Simulation summary

low-density a-InGaZnO4 (ρ = 5.24 g/cm³), O atom (bonded to 2 In and 1 Ga; 3.93 Å from the defect) at an O vacancy (charge 0; the missing O was bonded to 2 Ga and 1 Zn; nearest metals Zn at 1.5 Å, Ga at 1.5 Å, Ga at 2.6 Å, In at 3.3 Å and In at 3.8 Å) | r2SCAN meta-GGA (remark: not checked against measurements; a learned potential made the glass; includes a lasting rearrangement of the glass; with the core hole its sign may differ) | initial-state ΔBE(O 1s) vs. the O mean in the defect-free film -0.10 eV | initial-state oxygen 1s core-electron binding energy minus that of the same atom without the defect -0.09 eV